{"compound": "Y3PtAl3Ge2", "space_group": "P-62m", "system": "neutral v_Ge defect, supercell size: 27 atoms", "method": "r2SCAN+SOC", "density of states N(E) averaged over approximately EF ± 0.4 eV [states/eV per atom]": 0.370}
{"compound": "Ag4Zn2Al", "space_group": "Cmmm", "system": "neutral Zn-on-Al antisite, 28-atom cell", "method": "PBEsol", "remark": "doubtful", "density of states N(E) averaged over approximately EF ± 0.4 eV [states/eV per atom]": 0.285}
{"compound": "A15-type V3Ge", "system": "Cr_Ge defect, 1/8 substitution", "method": "mBEEF", "density of states N(E) averaged over approximately EF ± 0.4 eV [states/eV per atom]": 1.110}
{"compound": "Cu4GaP10", "space_group": "R3m", "method": "r2SCAN", "density of states N(E) averaged over approximately EF ± 0.4 eV [states/eV per atom]": 0.329}
{"compound": "Ba2SrInO", "space_group": "P4/mmm", "system": "neutral v_Ba defect, supercell size: 40 atoms", "method": "optB88-vdW", "density of states N(E) averaged over approximately EF ± 0.4 eV [states/eV per atom]": 0.657}
{"compound": "Sn5Ge2Si5", "space_group": "Pm", "method": "optB88-vdW", "density of states N(E) averaged over approximately EF ± 0.4 eV [states/eV per atom]": 0.102}
{"compound": "SrPd2Bi", "space_group": "R-3m", "method": "rev-vdW-DF2", "remark": "doubtful", "density of states N(E) averaged over approximately EF ± 0.4 eV [states/eV per atom]": 0.482}
{"compound": "Sr2CeAu6Ge6", "space_group": "Fmmm", "method": "PBEsol", "density of states N(E) averaged over approximately EF ± 0.4 eV [states/eV per atom]": 1.133, "mixing energy relative to CeAu2Ge2 and SrAu2Ge2 in the I4/mmm structure [meV per atom]": 5.111}
{"compound": "TiV5Sn2", "space_group": "P-4m2", "method": "SG4", "density of states N(E) averaged over approximately EF ± 0.4 eV [states/eV per atom]": 1.394}
{"compound": "Ba3FeNb2O9", "space_group": "P-3m1", "system": "Hf_Nb defect, 1/6 substitution", "method": "HSE06", "density of states N(E) averaged over approximately EF ± 0.4 eV [states/eV per atom]": 0.091, "spin polarization ratio near the Fermi energy [%]": -100, "cell spin magnetic moment [Bohr magnetons]": 13, "maximum spin magnetic moment on a single atom [Bohr magnetons]": 3.824}
{"compound": "Pd7Au3Zn2", "space_group": "Fmmm", "method": "HSE06", "density of states N(E) averaged over approximately EF ± 0.4 eV [states/eV per atom]": 0.372}
{"compound": "CdSiAs2", "space_group": "P-4m2", "method": "LDA", "density of states N(E) averaged over approximately EF ± 0.4 eV [states/eV per atom]": 0.192}
{"compound": "Au5Cu4Al", "space_group": "P4/mmm", "system": "Cd_Au defect (next to 2 Au and 8 Cu), 1/20 substitution", "method": "r2SCAN", "density of states N(E) averaged over approximately EF ± 0.4 eV [states/eV per atom]": 0.277}
{"compound": "RuPt2Ni2Al5", "space_group": "P4mm", "system": "neutral v_Pt defect (next to 8 Al, 1 Ni, 4 Pt and 1 Ru), supercell size: 40 atoms", "method": "r2SCAN", "density of states N(E) averaged over approximately EF ± 0.4 eV [states/eV per atom]": 0.394}
{"compound": "Zr2Fe8Si3Ge", "space_group": "Amm2", "method": "PBEsol", "density of states N(E) averaged over approximately EF ± 0.4 eV [states/eV per atom]": 0.931, "spin polarization ratio near the Fermi energy [%]": -1.83, "shear modulus (VRH average) [GPa]": 100.4, "E_VRH [GPa]": 260.2, "maximum zone-centre vibrational frequency of the computational cell [1/cm]": 449.8, "maximum spin magnetic moment on a single atom [Bohr magnetons]": 1.000}
{"compound": "HfWTi2O8", "space_group": "P-4m2", "system": "N substituting for O (next to 1 Ti and 2 W), 6.25% N", "method": "r2SCAN", "remark": "doubtful: the cells may differ in a second way, such as a distortion that only some of them made, so their differences needn't come from the stated change", "density of states N(E) averaged over approximately EF ± 0.4 eV [states/eV per atom]": 0.209}